Computed values

When K2RaBr6 [P-1] is calculated with r²SCAN+rVV10, the CBM effective mass is 5.70 m_e.
When monoclinic F8 H2 Pb1 Rh1 [C2/m] is calculated with r²SCAN+rVV10 shifted to the HSE06 gap, the calculated onset–gap separation (E_onset − E_gap) is 0.02 eV, the direct optical absorption onset E_onset at 10 μm⁻¹ is 1.96 eV, the α_direct at λ = 589 nm is 9.0 per μm and the ideal PCE at 0.5 μm absorber thickness (direct transitions only) is 16.4 %.
We ran r²SCAN+U on cubic Sr4Fe3MoO12 (strontium iron molybdenum oxide) [Im-3m] and found that its electric field gradient Vzz at Sr is 3.00 ×10²¹ V/m², its electric field gradient asymmetry η at the strontium nucleus is 0.18, its Sr quadrupolar coupling magnitude is 22.1 MHz, its highest pure quadrupole resonance frequency of strontium is 3.68 MHz, its electric field gradient Vzz at Fe is -4.45 ×10²¹ V/m² and its electric field gradient asymmetry η at the iron nucleus is 0.12.
We ran r²SCAN on tetragonal LaPd4Pt2 intermetallic [I4/mmm] and found that its dNN(Pt–Pt) is 2.68 Å, its dNN(Pd–Pd) is 2.77 Å and its NN La–Pd separation is 2.82 Å.
When trigonal As1 H2 Np2 Se1 [P-3m1] is calculated with r²SCAN, the site-resolved magnetic moment (Np) is 3.05 μ_B, the site-resolved magnetic moment (As) is -0.22 μ_B and the site-resolved magnetic moment (Se) is -0.07 μ_B.
We ran r²SCAN on orthorhombic Y4Co3Ge8 (yttrium cobalt germanide) [Pmm2] and found that its NN Co–Ge separation is 2.24 Å, its dNN(Ge–Ge) is 2.53 Å and its NN Y–Ge separation is 2.99 Å.
When VS4I [P-1] is calculated with HSE, the calculated bandgap is 0.00 eV.
When tetragonal U2Ir2Sn intermetallic [P4/mbm] is calculated with r²SCAN, the largest magnetic moment from the spin density integrated over an atomic sphere is 1.77 μ_B and the energy difference E_non-AM − EAM between the most stable non-altermagnetic and altermagnetic orders is -22 meV per magnetic atom.
We ran r²SCAN+rVV10 on monoclinic Rb3PbCe2S6 (rubidium lead cerium sulfide) [C2/m] and found that its number of electrons in occupied 4p states per Rb atom is 6.0, its normalized first moment of the occupied Rb 4p projected density of states about EF is -11.11 eV, its number of electrons in occupied 6s states per Pb atom is 1.9, its normalized first moment of the occupied Pb 6s projected density of states about EF is -6.97 eV, its number of electrons in occupied 6p states per Pb atom is 1.5 and its number of electrons in occupied 5d states per Ce atom is 1.9.
When orthorhombic EuAuIn intermetallic [Pnma] is calculated with r²SCAN, the fractional change in magnetic moment per fractional change in volume is 0.04 and the bulk modulus is 62.6 GPa.
We ran r²SCAN+U on rhombohedral MgNiGa4O8 (magnesium nickel gallium oxide) [R3m] and found that its bandgap pressure coefficient αP is 26.1 meV/GPa, its calculated bandgap volume deformation potential αV is -5.08 eV, its calculated direct-gap volume deformation potential aV is -5.07 eV, its fractional change in magnetic moment per fractional change in volume is 0.01 and its bulk modulus is 194 GPa.
We ran r²SCAN on hexagonal MnNi3 intermetallic [P63/mmc] and found that its C11 is 297 GPa, its C12 is 147 GPa, its C13 is 100 GPa, its C33 is 366 GPa and its C44 is 69.5 GPa.
We ran r²SCAN on tetragonal As3 Ge1 Ir4 Sr2 [P-4m2] and found that its number of electrons in occupied 4s states per As atom is 1.6, its normalized first moment of the occupied As 4s projected density of states about EF is -12.31 eV, its number of electrons in occupied 4p states per As atom is 3.6 and its normalized first moment of the occupied As 4p projected density of states about EF is -4.82 eV.
We ran r²SCAN on rhombohedral Hf2Au2Zn15 intermetallic [R-3m] and found that its free-carrier plasma frequency is 4.07 eV, its rms band velocity at the Fermi level is 6.39 ×10⁵ m/s, its λ × ρ0 is 20.0 ×10⁻¹⁶ Ω m², its smallest intraband plasma frequency is 4.06 eV, its maximum plasma frequency is 4.07 eV and its figure of merit ρλ along the optimal transport axis is 19.8 ×10⁻¹⁶ Ω m².
When tetragonal Ca4ReN5 (calcium rhenium nitride) [I4] is calculated with r²SCAN, the CBM effective mass is 3.00 m_e.
When monoclinic Ba3 Br5 Cl1 [C2/c] is calculated with r²SCAN + spin-orbit coupling, the r2SCAN-calculated gap including spin-orbit effects is 5.24 eV.
When cubic La4Si3 (lanthanum silicide) [I-43d] is calculated with r²SCAN, the ε′(633 nm) is 6.2 and the Im(ε) at 633 nm is 15.
We ran HSE on monoclinic H1 N2 Ra2 [C2/c] and found that its calculated bandgap is 0.00 eV.
When orthorhombic MgCu6Zn6 intermetallic [Immm] is calculated with r²SCAN, the G is 49.9 GPa, the E-modulus is 131 GPa, the lateral contraction ratio ν is 0.31, the ρ_calc is 7.55 g cm⁻³, the bulk modulus is 114 GPa and the universal anisotropy is 0.39.
When rhombohedral Rb4LiPa3S8 (rubidium lithium protactinium sulfide) [R-3m] is calculated with r²SCAN+rVV10, the magnetic moment per atom is 0.25 μB/atom.
We ran r²SCAN+rVV10 on Rb5US5 [C2/m] and found that its U-site μ_spin magnitude (incl. SOC) is 1.12 μ_B.
When tetragonal La2Rh3PdSn4 intermetallic [P-4m2] is calculated with r²SCAN, the mean atoms-in-molecules (AIM) charge on La is 1.61 e, the mean atoms-in-molecules (AIM) charge on Rh is -1.07 e, the mean atoms-in-molecules (AIM) charge on Pd is -0.76 e and the mean atoms-in-molecules (AIM) charge on Sn is 0.19 e.
When Nd2NiMnO6 [P21/c] is calculated with r²SCAN+U, the atomic volume is 11.4 A^3/atom.
We ran r²SCAN+rVV10 on monoclinic C8H10BaN2O7 [C2/c] and found that its enthalpy of formation is -0.82 eV/atom.
We ran r²SCAN on monoclinic La8CoAu2 intermetallic [C2/m] and found that its fractional change in magnetic moment per fractional change in volume is 2.86 and its bulk modulus is 26.1 GPa.
We ran r²SCAN on Ba2CeScO6 [I4/m] and found that its enthalpy of formation is -3.22 eV/atom.
When cubic Na8VP4 (sodium vanadium phosphide) [Fd-3m] is calculated with r²SCAN, the enthalpy of formation is -0.55 eV/atom.
When monoclinic ordered GaTeBr0.5Cl0.5 [Cm] is calculated with r²SCAN+rVV10, the hole mass along the b-axis is 0.36 m_e, the hole effective mass at 16° from [101] is 1.4 m_e and the hole effective mass at 29° from [10−1] is 2.5 m_e.
When rhombohedral Ag4MgO6 (silver magnesium oxide) [R-3m] is calculated with r²SCAN, the NN Ag–O separation is 2.00 Å and the NN Mg–O separation is 2.09 Å.
We ran r²SCAN on CaScIn2 [P4/mmm] and found that its electric field gradient Vzz at Ca is -0.57 ×10²¹ V/m², its electric field gradient asymmetry η at the calcium nucleus is 0.00, its Ca quadrupolar coupling magnitude is 0.564 MHz, its highest pure quadrupole resonance frequency of calcium is 0.121 MHz, its electric field gradient Vzz at Sc is 1.69 ×10²¹ V/m² and its electric field gradient asymmetry η at the scandium nucleus is 0.00.
We ran r²SCAN+rVV10 on Tl3Sr2NpS6 [C2/m] and found that its calculated minimum direct band gap is 0.85 eV and its calculated SOC-corrected band gap is 0.68 eV.
We ran r²SCAN on orthorhombic LaAu10Al2 intermetallic [Fmmm] and found that its electric field gradient Vzz at La is 7.26 ×10²¹ V/m², its electric field gradient asymmetry η at the lanthanum nucleus is 0.08, its La quadrupolar coupling magnitude is 36.1 MHz, its highest pure quadrupole resonance frequency of lanthanum is 7.74 MHz, its electric field gradient Vzz at Al is 0.43 ×10²¹ V/m² and its electric field gradient asymmetry η at the aluminum nucleus is 0.86.